Formula  Symmetry  Case  Functional  Shortest B-Ti interatomic distance [Å]  B offset from the closest perfect-lattice N position (a vacancy) [Å]
Ti2AlN  P63/mmc  B trapped at a vacancy of N, B next to 6 Ti  DFT-r2SCAN  2.13  0.00